Relaxed structures from a DFT study of interstitial Fe in Al7BN8 (Cm)

They can include metastable forms and reference structures, such as a clean host or a free molecule. Learned potentials proposed many of the starting structures, and made any amorphous part.

A periodic cell (Al42B6FeN48, charge -4, net moment 2 μB), relaxed in DD-RSH-CAM with forces of up to 0.25 eV/Å left:
97
Lattice="9.7657 0 0.0055 4.8829 -9.1373 0.0027 -0.0177 0 -10.5579" pbc="T T T"
Al 4.9 -3.033 -10.551
N 7.998 -9.103 -10.531
Al 9.863 -9.122 -10.521
N 8.008 -3.056 -10.545
Al 7.371 -4.663 -9.789
Al 2.569 -4.574 -9.785
N 10.509 -4.573 -9.79
Al 12.252 -7.559 -9.703
Al 7.367 -1.483 -9.701
N 10.44 -1.479 -9.698
N 5.497 -7.636 -9.641
Al 7.39 -7.612 -9.59
N 10.362 -7.572 -9.643
N 5.485 -4.56 -9.641
Al 2.528 -1.472 -9.647
N 5.485 -1.536 -9.606
N 8.304 -5.203 -8.337
N 8.114 -1.148 -8.062
Al 10.027 -4.707 -8.013
Al 4.971 -7.586 -7.86
Al 9.743 -7.588 -7.858
N 12.811 -7.404 -7.872
N 2.994 -4.638 -7.918
Fe 8.073 -3.139 -7.872
Al 9.929 -1.428 -7.919
N 7.887 -7.872 -7.771
Al 4.893 -4.571 -7.842
Al 4.929 -1.502 -7.807
N 3.01 -1.44 -7.795
B 12.238 -6.134 -7.066
N 10.335 -3.07 -7.051
N 5.734 -9.112 -6.993
B 7.347 -9.098 -7.001
N 10.422 -9.109 -6.995
Al 12.269 -8.998 -7.005
N 5.503 -6.08 -6.998
N 10.649 -6.14 -7.031
Al 2.463 -3.076 -6.981
Al 7.326 -5.722 -6.885
N 5.465 -3.041 -6.876
B 6.943 -3.602 -6.321
N 12.734 -6.073 -5.619
N 2.99 -0.032 -5.389
Al 4.972 -9.124 -5.269
Al 9.77 -9.116 -5.271
Al 4.814 -6.079 -5.261
Al 9.925 -6.099 -5.272
Al 9.712 -3.06 -5.275
N 12.866 -9.065 -5.246
N 8.065 -6.127 -5.225
N 3.005 -3.09 -5.206
Al 4.852 -3.042 -5.151
N 7.813 -2.974 -5.118
N 5.502 -7.597 -4.382
Al 7.381 -7.604 -4.404
N 10.41 -7.634 -4.36
Al 7.308 -4.636 -4.37
N 10.375 -4.549 -4.371
Al 2.443 -1.563 -4.357
N 10.334 -1.534 -4.368
Al 12.319 -7.472 -4.287
Al 2.524 -4.695 -4.273
N 5.408 -4.585 -4.303
N 5.438 -1.479 -4.321
Al 7.328 -1.395 -4.296
Al 4.859 -7.573 -2.621
Al 9.86 -7.612 -2.593
N 7.931 -7.506 -2.571
Al 4.838 -4.601 -2.555
Al 9.85 -4.579 -2.596
Al 9.806 -1.477 -2.582
N 7.914 -4.738 -2.527
N 3.005 -1.575 -2.517
Al 4.916 -1.535 -2.545
N 7.899 -1.421 -2.483
N 12.744 -7.956 -2.445
N 2.97 -4.206 -2.41
Al 12.323 -6.093 -1.93
B 7.366 -6.123 -1.768
N 10.551 -2.988 -1.751
N 5.527 -9.091 -1.741
Al 7.365 -9.081 -1.703
N 5.714 -6.102 -1.744
N 10.447 -6.097 -1.75
N 5.54 -3.064 -1.718
Al 7.38 -3.087 -1.739
B 2.463 -2.957 -1.725
N 5.659 -0.027 -1.709
B 7.363 -0.04 -1.701
N 7.867 -6.151 -0.281
N 12.744 -9.136 -0.164
N 12.929 -6.102 -0.094
N 3.041 -2.964 -0.123
Al 4.884 -9.123 -0.017
Al 5.017 -6.112 -0.009
Al 9.772 -6.074 -0.027
Al 9.919 -3.027 0.003

A periodic cell (Al42B6FeN48, charge +4, net moment 4 μB), relaxed in DD-RSH-CAM with forces of up to 0.13 eV/Å left:
97
Lattice="9.7657 0 0.0055 4.8829 -9.1373 0.0027 -0.0177 0 -10.5579" pbc="T T T"
Al 4.978 -6.135 -10.553
N 3.082 -0.006 -10.544
Al 9.724 -0.015 -10.549
N 8.065 -3.021 -10.446
Al 2.601 -1.612 -9.857
Al 7.168 -1.473 -9.875
Al 2.503 -4.644 -9.691
Al 7.3 -4.607 -9.707
N 5.367 -1.563 -9.691
N 5.469 -7.673 -9.619
Al 7.336 -7.664 -9.632
N 10.328 -7.589 -9.623
Al 12.22 -7.586 -9.648
N 5.447 -4.562 -9.645
N 10.354 -4.569 -9.627
N 10.347 -1.559 -9.568
Fe 8.939 -2.779 -8.53
N 2.995 -1.826 -8.046
Al 4.921 -7.565 -7.865
Al 4.912 -4.627 -7.877
Al 4.858 -1.586 -7.895
Al 9.818 -7.684 -7.848
N 12.79 -7.542 -7.795
N 2.982 -4.858 -7.815
Al 10.064 -4.773 -7.816
N 7.987 -4.416 -7.84
N 7.583 -1.687 -7.803
Al 1.215 -1.352 -7.806
N 7.914 -7.678 -7.715
N 10.382 -3.017 -7.085
N 10.619 -6.232 -6.953
B 12.25 -6.205 -6.967
N 5.55 -6.071 -6.996
Al 2.555 -3.281 -6.988
N 5.652 -3.088 -6.999
N 5.466 -0.084 -7.021
Al 12.186 -9.094 -6.946
N 5.825 -8.948 -6.907
Al 7.378 -6.004 -6.949
B 7.179 -3.081 -6.833
B 7.275 -8.596 -6.685
N 7.866 -9.027 -5.377
N 12.755 -6.121 -5.413
N 7.812 -3.043 -5.418
Al 9.762 -9.127 -5.262
Al 4.88 -6.089 -5.265
N 3.097 -3.05 -5.286
Al 9.725 -3.033 -5.301
N 7.988 -0.017 -5.27
Al 4.965 -9.108 -5.216
N 8 -6.06 -5.237
Al 9.874 -6.123 -5.223
Al 4.965 -3.052 -5.214
Al 12.254 -7.653 -4.355
Al 2.48 -4.562 -4.388
N 5.487 -4.59 -4.356
N 10.36 -4.538 -4.419
Al 2.472 -1.544 -4.394
N 5.462 -1.498 -4.367
Al 7.335 -1.481 -4.35
N 10.361 -1.539 -4.412
N 5.478 -7.579 -4.327
N 10.378 -7.648 -4.341
Al 7.35 -7.507 -4.281
Al 7.352 -4.594 -4.332
Al 4.937 -7.641 -2.556
Al 9.84 -7.604 -2.57
Al 4.962 -4.577 -2.584
Al 9.831 -4.609 -2.635
N 3.04 -4.463 -2.574
N 3.035 -1.659 -2.56
Al 4.954 -1.538 -2.583
Al 9.828 -1.502 -2.628
N 12.787 -7.765 -2.52
N 7.915 -7.472 -2.485
N 7.922 -4.698 -2.499
N 7.914 -1.407 -2.521
N 10.606 -3.058 -1.863
B 12.206 -9.109 -1.754
B 2.48 -3.099 -1.843
N 5.707 -6.107 -1.729
B 7.323 -6.122 -1.716
N 10.421 -6.082 -1.715
Al 12.258 -6.105 -1.721
N 5.57 -3.056 -1.722
Al 7.404 -3.056 -1.722
N 0.645 -0.032 -1.705
Al 2.48 -0.003 -1.73
N 5.7 -0.001 -1.74
N 2.948 -3.136 -0.264
Al 10.066 -3.085 -0.151
N 12.728 -9.117 -0.144
N 7.848 -6.116 -0.111
Al 4.849 -3.106 -0.061
Al 9.844 -9.101 -0.015
Al 9.738 -6.104 -0.017
N 12.891 -6.126 0.007

A periodic cell (Al42B6FeN48, charge -1, net moment 3 μB), relaxed in DD-RSH-CAM with forces of up to 0.16 eV/Å left:
97
Lattice="9.7657 0 0.0055 4.8829 -9.1373 0.0027 -0.0177 0 -10.5579" pbc="T T T"
Al 5.041 -0.02 -10.552
Al 4.903 -6.099 -10.47
N 12.802 -6.1 -10.461
Al 9.922 -3.043 -10.549
Al 9.977 -6.1 -10.436
N 8.176 -6.1 -10.194
N 5.526 -7.632 -9.655
N 5.526 -4.567 -9.654
N 5.548 -1.568 -9.666
Al 7.429 -1.56 -9.674
Al 2.546 -1.504 -9.678
N 10.431 -1.494 -9.663
Al 7.436 -7.652 -9.6
N 10.474 -7.678 -9.609
Al 12.309 -7.642 -9.619
Al 2.543 -4.559 -9.624
Al 7.436 -4.547 -9.599
N 10.474 -4.522 -9.61
Al 9.874 -7.655 -7.866
Al 5.007 -7.615 -7.863
Al 5.007 -4.584 -7.863
Al 9.875 -4.545 -7.866
Al 5.002 -1.525 -7.894
Al 9.884 -1.537 -7.892
N 7.953 -7.805 -7.758
N 12.863 -7.499 -7.786
N 3.096 -4.702 -7.791
N 7.955 -4.397 -7.757
N 7.973 -1.642 -7.84
N 3.091 -1.423 -7.844
N 10.629 -6.099 -7.052
N 5.604 -6.099 -7.015
Al 7.441 -6.101 -6.992
B 12.281 -6.1 -7.021
B 7.397 -3.058 -7.001
Al 2.543 -3.039 -7.01
N 5.748 -3.046 -7.044
N 10.471 -3.033 -7.009
N 0.865 -0.015 -7.047
B 2.514 -0.007 -7.004
N 5.588 -0.028 -7.011
Al 7.426 -0.025 -7.007
N 7.882 -3.022 -5.467
N 3 -0.042 -5.472
N 12.822 -6.099 -5.438
Al 4.947 -6.099 -5.3
N 8.045 -6.1 -5.251
Al 9.928 -6.101 -5.294
Al 9.781 -3.055 -5.303
N 3.191 -3.035 -5.295
Al 5.063 -3.027 -5.303
Al 0.18 -0.036 -5.307
Al 4.898 -0.006 -5.305
N 8.074 -0.029 -5.292
Al 12.299 -7.662 -4.463
N 10.473 -7.643 -4.464
N 10.469 -4.557 -4.463
Al 2.53 -4.538 -4.468
N 5.523 -7.624 -4.391
Al 7.434 -7.64 -4.386
N 5.523 -4.576 -4.388
Al 7.433 -4.561 -4.387
Al 2.533 -1.568 -4.383
N 10.412 -1.568 -4.367
N 5.528 -1.494 -4.369
Al 7.415 -1.495 -4.38
N 8.252 -7.948 -2.782
N 8.243 -4.265 -2.777
Al 4.788 -7.789 -2.706
Al 10.055 -7.706 -2.656
Al 10.049 -4.497 -2.655
Al 4.783 -4.405 -2.705
N 12.696 -7.822 -2.588
N 2.926 -4.377 -2.593
Al 4.977 -1.528 -2.591
Al 9.861 -1.535 -2.589
N 3.066 -1.722 -2.527
N 7.949 -1.343 -2.523
N 5.581 -9.13 -1.759
N 4.798 -6.092 -1.845
B 6.149 -6.109 -1.827
N 5.58 -3.068 -1.757
B 2.471 -3.011 -1.779
Al 2.56 -0.053 -1.753
B 7.356 -0.055 -1.774
Fe 7.968 -6.111 -1.692
N 10.44 -6.101 -1.726
Al 12.388 -6.1 -1.718
Al 7.442 -3.012 -1.75
N 10.666 -2.994 -1.717
N 5.787 -0.071 -1.72
N 3.065 -3.052 -0.135
N 7.95 -0.012 -0.132
N 8.057 -9.135 0
Al 4.947 -3.059 -0.023
N 8.056 -3.065 0
Al 0.065 -0.003 -0.027

A periodic cell (Al42B6FeN48, charge +3, net moment 3 μB), relaxed in DD-RSH-CAM with forces of up to 0.17 eV/Å left:
97
Lattice="9.7657 0 0.0055 4.8829 -9.1373 0.0027 -0.0177 0 -10.5579" pbc="T T T"
Al 4.991 -6.142 -10.545
N 8.044 -3.027 -10.474
Al 9.721 -0.035 -10.542
Al 2.592 -1.613 -9.861
Al 7.331 -4.619 -9.795
Al 2.546 -4.641 -9.72
N 10.436 -4.59 -9.694
N 5.359 -1.563 -9.691
Al 7.187 -1.503 -9.717
N 5.479 -7.679 -9.62
Al 7.344 -7.687 -9.647
N 10.329 -7.59 -9.623
Al 12.227 -7.597 -9.643
N 5.476 -4.564 -9.637
N 10.395 -1.552 -9.619
Fe 8.911 -2.794 -8.446
N 8.216 -4.829 -8.098
N 2.978 -1.802 -8.037
Al 4.924 -7.577 -7.866
Al 10.173 -4.775 -7.884
Al 4.936 -4.609 -7.862
Al 4.843 -1.547 -7.902
Al 9.821 -7.677 -7.845
N 12.798 -7.543 -7.789
N 3.009 -4.851 -7.822
Al 1.15 -1.406 -7.833
N 7.907 -7.733 -7.724
N 7.553 -1.675 -7.735
N 10.439 -3.082 -7.054
Al 12.186 -9.113 -6.956
N 10.65 -6.234 -6.958
B 12.258 -6.213 -6.97
N 5.554 -6.075 -6.993
Al 7.38 -6.081 -6.955
Al 2.574 -3.272 -6.98
N 5.448 -0.053 -6.999
N 5.808 -8.98 -6.915
N 5.585 -3.043 -6.946
B 7.263 -8.648 -6.702
B 6.995 -2.631 -6.725
N 7.848 -9.033 -5.373
N 12.754 -6.109 -5.404
N 7.764 -2.973 -5.445
Al 9.748 -9.115 -5.259
N 12.853 -9.127 -5.253
Al 4.875 -6.084 -5.263
N 3.079 -3.042 -5.26
Al 9.715 -3.018 -5.328
Al 4.947 -9.107 -5.222
Al 9.874 -6.103 -5.238
N 7.998 -6.046 -5.246
Al 4.927 -3.047 -5.173
Al 2.459 -4.552 -4.381
N 5.476 -4.589 -4.35
Al 7.337 -4.565 -4.355
N 10.336 -4.52 -4.415
Al 2.451 -1.538 -4.386
N 10.341 -1.535 -4.405
N 5.474 -7.578 -4.333
N 10.368 -7.631 -4.346
Al 12.245 -7.635 -4.349
Al 7.345 -7.503 -4.292
N 5.45 -1.482 -4.348
Al 7.324 -1.434 -4.309
Al 4.929 -7.641 -2.559
Al 9.838 -7.603 -2.577
Al 4.964 -4.58 -2.577
Al 9.819 -4.597 -2.63
N 3.037 -4.465 -2.571
N 3.026 -1.653 -2.561
Al 4.941 -1.534 -2.569
Al 9.829 -1.503 -2.614
N 12.784 -7.768 -2.51
N 7.912 -7.476 -2.501
N 7.917 -4.678 -2.523
N 7.914 -1.39 -2.506
B 2.481 -3.103 -1.823
N 10.604 -3.057 -1.842
N 10.583 -9.134 -1.736
B 12.204 -9.124 -1.728
N 5.708 -6.113 -1.727
B 7.327 -6.144 -1.721
N 10.423 -6.084 -1.736
Al 12.259 -6.108 -1.721
N 5.565 -3.056 -1.731
Al 7.399 -3.039 -1.708
N 0.641 -0.022 -1.706
Al 2.475 -0.004 -1.732
N 2.99 -3.135 -0.273
N 7.864 -6.148 -0.164
Al 4.875 -3.093 -0.055
Al 10.022 -3.073 -0.122
N 7.835 -0.012 -0.105
Al 9.861 -9.116 -0.009
Al 9.766 -6.105 -0.031
N 12.912 -6.144 -0.001
N 3.116 -0.011 -0.005

A periodic cell (Al42B6FeN48, charge +3, net moment 5 μB), relaxed in DD-RSH-CAM with forces of up to 0.18 eV/Å left:
97
Lattice="9.7657 0 0.0055 4.8829 -9.1373 0.0027 -0.0177 0 -10.5579" pbc="T T T"
Al 4.999 -6.143 -10.551
Al 9.72 -0.035 -10.534
N 8.054 -3.03 -10.417
Al 2.59 -1.618 -9.86
Al 7.347 -4.669 -9.744
Al 2.551 -4.642 -9.715
N 10.449 -4.599 -9.705
N 5.354 -1.561 -9.685
Al 7.169 -1.488 -9.736
N 5.483 -7.68 -9.618
Al 7.35 -7.679 -9.643
N 10.329 -7.591 -9.621
Al 12.228 -7.588 -9.642
N 5.48 -4.569 -9.637
N 10.367 -1.569 -9.588
Fe 8.861 -2.887 -8.403
N 8.198 -4.721 -8.066
N 2.969 -1.816 -8.041
Al 4.938 -7.563 -7.862
Al 10.102 -4.857 -7.921
Al 4.943 -4.6 -7.861
Al 4.827 -1.547 -7.897
Al 9.813 -7.686 -7.843
N 12.808 -7.544 -7.792
N 3.017 -4.857 -7.824
Al 1.163 -1.384 -7.824
N 7.907 -7.727 -7.719
N 7.602 -1.678 -7.744
N 10.396 -3.08 -7.094
Al 12.193 -9.106 -6.955
N 10.66 -6.248 -6.955
B 12.263 -6.215 -6.969
N 5.574 -6.062 -6.998
Al 7.416 -6.013 -6.995
Al 2.55 -3.29 -6.994
N 5.459 -0.062 -7.002
N 5.81 -8.969 -6.909
N 5.587 -3.027 -6.948
B 7.266 -8.627 -6.699
B 7.007 -2.66 -6.728
N 7.851 -9.029 -5.375
N 12.763 -6.109 -5.405
N 7.763 -2.96 -5.432
Al 9.749 -9.114 -5.26
N 12.852 -9.13 -5.252
Al 4.886 -6.079 -5.271
N 7.998 -6.033 -5.256
N 3.065 -3.043 -5.275
Al 9.708 -3.018 -5.333
Al 4.948 -9.101 -5.22
Al 9.874 -6.105 -5.241
Al 4.918 -3.044 -5.181
Al 12.247 -7.633 -4.351
Al 2.464 -4.555 -4.384
N 5.479 -4.582 -4.351
Al 7.34 -4.558 -4.355
N 10.34 -4.519 -4.426
Al 2.451 -1.534 -4.391
N 10.341 -1.534 -4.412
N 5.474 -7.572 -4.331
N 10.371 -7.632 -4.346
Al 7.347 -7.494 -4.306
N 5.447 -1.483 -4.348
Al 7.323 -1.434 -4.301
Al 4.931 -7.642 -2.557
Al 9.834 -7.605 -2.579
Al 4.965 -4.578 -2.577
Al 9.824 -4.597 -2.637
N 3.037 -4.463 -2.572
N 3.024 -1.656 -2.561
Al 4.939 -1.537 -2.568
Al 9.828 -1.507 -2.617
N 12.783 -7.77 -2.511
N 7.91 -7.477 -2.514
N 7.922 -4.672 -2.52
N 7.913 -1.393 -2.492
B 2.48 -3.103 -1.824
N 10.6 -3.056 -1.839
N 10.58 -9.136 -1.734
B 12.201 -9.121 -1.728
N 5.709 -6.112 -1.736
B 7.329 -6.148 -1.723
N 10.426 -6.086 -1.742
Al 12.262 -6.108 -1.72
N 5.572 -3.055 -1.723
Al 7.407 -3.046 -1.691
N 0.638 -0.028 -1.701
Al 2.474 -0.001 -1.738
N 2.989 -3.132 -0.273
N 7.862 -6.152 -0.186
Al 10.036 -3.085 -0.115
N 7.835 -0.006 -0.105
Al 9.851 -9.113 -0.01
Al 9.761 -6.109 -0.039
N 12.919 -6.142 -0.001
Al 4.876 -3.099 -0.049
N 3.105 -0.014 -0.004

A periodic cell (Al42B6FeN48, charge -3, net moment 1 μB), relaxed in DD-RSH-CAM with forces of up to 0.21 eV/Å left:
97
Lattice="9.7657 0 0.0055 4.8829 -9.1373 0.0027 -0.0177 0 -10.5579" pbc="T T T"
Al 4.991 -6.131 -10.507
Al 9.742 -6.141 -10.535
Al 4.767 -3.117 -10.451
N 7.986 -3.061 -10.501
Al 9.857 -3.05 -10.535
N 3.099 -0.107 -10.465
Al 4.969 -0.061 -10.492
Al 9.734 -0.046 -10.496
Al 12.183 -4.582 -9.833
N 10.307 -4.607 -9.663
N 5.507 -7.672 -9.641
Al 7.361 -7.72 -9.61
N 10.346 -7.64 -9.618
Al 12.245 -7.645 -9.648
N 5.55 -4.617 -9.633
Al 7.397 -4.579 -9.626
N 5.45 -1.593 -9.591
Al 7.325 -1.59 -9.59
N 10.36 -1.546 -9.579
Al 2.517 -1.676 -9.511
N 3.318 -3.335 -8.566
N 12.938 -7.972 -8.002
B 3.076 -4.565 -7.874
N 7.854 -7.756 -7.776
Al 4.972 -7.661 -7.846
Al 9.763 -7.699 -7.829
Al 5.127 -4.649 -7.806
Al 9.851 -4.582 -7.827
N 7.88 -4.443 -7.77
Al 4.837 -1.604 -7.821
Al 9.782 -1.524 -7.811
N 7.88 -1.761 -7.747
N 2.958 -1.168 -7.635
B 7.3 -9.076 -6.968
N 10.128 -6.156 -6.974
Fe 12.321 -6.11 -7.026
N 5.732 -3.075 -6.952
B 7.328 -3.084 -6.995
N 10.373 -3.026 -6.955
N 5.501 -0.073 -6.965
Al 7.341 -0.116 -6.967
N 5.617 -6.185 -6.901
Al 7.481 -6.123 -6.907
Al 2.433 -2.828 -6.912
N 0.795 -0.007 -6.948
N 7.853 -9.103 -5.3
N 7.863 -3.085 -5.332
Al 4.897 -6.126 -5.18
Al 9.831 -6.131 -5.2
Al 4.989 -3.075 -5.227
Al 9.741 -3.074 -5.24
N 3.112 -3.009 -5.205
N 7.983 -0.053 -5.221
Al 0.095 -0.014 -5.223
Al 4.856 -0.028 -5.245
N 7.958 -6.115 -5.122
N 12.856 -6.159 -4.918
Al 2.482 -4.555 -4.352
N 5.5 -7.653 -4.275
N 10.35 -7.682 -4.301
Al 12.237 -7.716 -4.278
Al 7.354 -7.609 -4.27
N 5.502 -4.585 -4.299
Al 7.358 -4.612 -4.298
N 10.354 -4.571 -4.33
N 10.358 -1.565 -4.327
Al 2.474 -1.523 -4.332
N 5.484 -1.53 -4.317
Al 7.357 -1.539 -4.334
Al 9.817 -4.613 -2.557
Al 9.802 -1.542 -2.56
Al 4.927 -7.681 -2.528
Al 9.82 -7.654 -2.532
N 7.902 -4.736 -2.452
Al 4.918 -4.575 -2.542
N 3 -4.435 -2.529
N 3.018 -1.642 -2.537
Al 4.932 -1.581 -2.54
N 7.891 -1.46 -2.494
N 12.774 -7.862 -2.447
N 7.905 -7.532 -2.426
Al 12.261 -6.139 -1.753
B 2.446 -3.066 -1.774
N 10.53 -3.068 -1.753
N 5.688 -6.129 -1.71
B 7.33 -6.143 -1.668
N 10.42 -6.129 -1.702
N 0.639 -0.054 -1.668
N 5.678 -0.051 -1.692
B 7.334 -0.057 -1.668
N 5.507 -3.081 -1.645
Al 7.344 -3.086 -1.649
Al 2.478 -0.066 -1.628
N 2.909 -3.065 -0.347
N 7.874 -6.154 -0.095
N 7.844 -0.075 -0.137
N 12.896 -6.14 -0.034

A periodic cell (Al42B6FeN48, charge -3, net moment 3 μB), relaxed in DD-RSH-CAM with forces of up to 0.11 eV/Å left:
97
Lattice="9.7657 0 0.0055 4.8829 -9.1373 0.0027 -0.0177 0 -10.5579" pbc="T T T"
Al 4.989 -6.116 -10.491
Al 9.739 -6.141 -10.536
N 7.993 -3.058 -10.511
Al 9.862 -3.048 -10.547
N 3.099 -0.109 -10.466
Al 4.969 -0.061 -10.494
Al 9.743 -0.051 -10.502
Al 4.758 -3.116 -10.428
Al 12.165 -4.559 -9.779
Al 12.246 -7.643 -9.654
N 10.288 -4.605 -9.67
N 5.496 -7.674 -9.638
Al 7.354 -7.723 -9.615
N 10.349 -7.638 -9.615
N 5.575 -4.609 -9.63
Al 7.415 -4.575 -9.627
N 5.47 -1.58 -9.6
Al 7.333 -1.594 -9.603
N 10.364 -1.546 -9.59
Al 2.518 -1.695 -9.51
N 3.318 -3.271 -8.593
N 12.917 -7.905 -7.957
B 3.166 -4.557 -7.883
N 7.845 -7.756 -7.781
Al 4.994 -7.662 -7.84
Al 9.734 -7.72 -7.837
Al 5.164 -4.654 -7.785
Al 9.878 -4.589 -7.833
N 7.89 -4.438 -7.766
N 7.902 -1.754 -7.761
Al 4.821 -1.628 -7.841
Al 9.802 -1.535 -7.822
N 2.954 -1.155 -7.63
B 7.293 -9.074 -6.968
N 10.098 -6.176 -6.959
Fe 12.265 -6.186 -7.039
N 5.758 -3.061 -6.953
B 7.339 -3.075 -7
N 10.373 -3.032 -6.953
N 5.504 -0.079 -6.972
Al 7.344 -0.141 -6.973
N 5.641 -6.203 -6.887
Al 7.498 -6.12 -6.901
Al 2.432 -2.837 -6.945
N 0.785 -0.013 -6.947
N 7.848 -9.098 -5.294
N 7.868 -3.079 -5.321
Al 4.851 -0.035 -5.251
Al 4.896 -6.123 -5.186
Al 9.806 -6.137 -5.182
Al 4.984 -3.08 -5.244
Al 9.742 -3.075 -5.239
N 3.103 -3.021 -5.226
Al 0.088 -0.013 -5.222
N 7.972 -0.045 -5.223
N 7.945 -6.113 -5.107
N 12.832 -6.164 -4.97
N 10.353 -7.687 -4.302
Al 12.238 -7.717 -4.255
N 5.482 -7.649 -4.27
Al 7.34 -7.611 -4.264
Al 2.483 -4.555 -4.35
N 5.488 -4.586 -4.296
Al 7.345 -4.606 -4.294
N 10.357 -4.578 -4.332
N 10.355 -1.563 -4.332
Al 2.473 -1.53 -4.345
N 5.476 -1.537 -4.32
Al 7.35 -1.537 -4.331
Al 9.813 -4.616 -2.557
Al 9.802 -1.542 -2.564
Al 4.931 -7.676 -2.516
Al 9.817 -7.655 -2.532
N 7.899 -4.736 -2.454
Al 4.921 -4.574 -2.531
N 3.003 -4.446 -2.534
N 3.019 -1.646 -2.549
Al 4.931 -1.583 -2.539
N 7.892 -1.449 -2.495
N 12.778 -7.847 -2.433
N 7.902 -7.531 -2.426
B 2.45 -3.076 -1.78
N 10.528 -3.071 -1.767
N 5.686 -6.129 -1.699
B 7.329 -6.144 -1.663
N 10.419 -6.131 -1.702
Al 12.26 -6.126 -1.725
Al 7.342 -3.083 -1.652
N 0.644 -0.056 -1.672
N 5.677 -0.047 -1.693
B 7.335 -0.048 -1.662
N 5.506 -3.079 -1.638
Al 2.484 -0.075 -1.632
N 2.907 -3.074 -0.36
N 7.874 -6.16 -0.095
N 7.855 -0.065 -0.129
N 12.89 -6.125 -0.006

A periodic cell (Al42B6FeN48, charge -1, net moment 3 μB), relaxed in HSE06 with forces of up to 0.25 eV/Å left:
97
Lattice="9.7657 0 0.0055 4.8829 -9.1373 0.0027 -0.0177 0 -10.5579" pbc="T T T"
Al 9.939 -6.1 -10.464
N 12.799 -6.101 -10.458
Al 4.884 -6.099 -10.443
N 8.135 -6.1 -10.229
N 5.524 -7.632 -9.653
N 5.523 -4.567 -9.653
N 5.54 -1.567 -9.664
Al 7.421 -1.557 -9.674
Al 2.539 -1.506 -9.677
N 10.422 -1.495 -9.661
Al 7.432 -7.655 -9.608
N 10.459 -7.667 -9.615
Al 12.296 -7.642 -9.618
Al 2.53 -4.559 -9.624
Al 7.432 -4.546 -9.607
N 10.458 -4.533 -9.614
Al 9.87 -7.651 -7.866
Al 5.005 -7.619 -7.86
Al 5.004 -4.581 -7.86
Al 9.87 -4.549 -7.865
Al 4.999 -1.524 -7.891
Al 9.881 -1.539 -7.889
N 7.951 -7.805 -7.763
N 12.859 -7.495 -7.786
N 3.092 -4.706 -7.792
N 7.952 -4.396 -7.762
N 7.969 -1.644 -7.84
N 3.088 -1.42 -7.844
N 10.633 -6.099 -7.053
N 5.603 -6.099 -7.015
Al 7.443 -6.101 -6.999
B 12.281 -6.101 -7.021
B 7.396 -3.054 -7.009
Al 2.544 -3.04 -7.01
N 5.75 -3.045 -7.046
N 10.47 -3.037 -7.008
N 0.868 -0.017 -7.048
B 2.514 -0.01 -7.012
N 5.588 -0.025 -7.011
Al 7.427 -0.023 -7.007
N 7.883 -3.023 -5.47
N 3.001 -0.041 -5.475
N 12.826 -6.1 -5.438
Al 4.95 -6.099 -5.295
N 8.048 -6.101 -5.256
Al 9.932 -6.1 -5.296
Al 9.783 -3.059 -5.299
N 3.197 -3.034 -5.293
Al 5.07 -3.027 -5.302
Al 0.187 -0.036 -5.304
Al 4.901 -0.004 -5.301
N 8.081 -0.029 -5.291
Al 12.307 -7.662 -4.457
N 10.477 -7.64 -4.46
N 10.475 -4.559 -4.459
Al 2.54 -4.539 -4.463
N 5.528 -7.622 -4.382
Al 7.437 -7.64 -4.391
N 5.528 -4.577 -4.38
Al 7.437 -4.562 -4.391
Al 2.538 -1.564 -4.38
N 10.415 -1.57 -4.365
N 5.532 -1.493 -4.368
Al 7.421 -1.498 -4.377
N 8.247 -7.935 -2.78
N 8.241 -4.274 -2.776
Al 4.801 -7.787 -2.691
Al 10.052 -7.696 -2.651
Al 4.797 -4.41 -2.691
N 12.705 -7.82 -2.582
Al 10.048 -4.506 -2.65
N 2.937 -4.379 -2.588
Al 4.978 -1.519 -2.59
Al 9.861 -1.544 -2.588
N 3.07 -1.721 -2.526
N 7.952 -1.344 -2.522
N 4.835 -6.094 -1.819
B 6.184 -6.107 -1.836
Fe 7.937 -6.105 -1.755
N 5.582 -3.06 -1.756
B 2.479 -3.017 -1.773
N 0.7 -0.002 -1.759
Al 2.561 -0.049 -1.752
B 7.364 -0.049 -1.769
N 10.463 -6.101 -1.73
Al 12.384 -6.1 -1.713
Al 7.443 -3.015 -1.747
N 10.671 -3.001 -1.717
N 5.791 -0.064 -1.72
N 3.063 -3.054 -0.133
N 7.946 -0.01 -0.131
Al 4.945 -3.06 -0.024
N 8.056 -3.06 0.002
Al 9.938 -3.046 0.007
Al 0.063 -0.003 -0.027
N 3.174 -0.004 -0.002
Al 5.056 -0.017 0.003
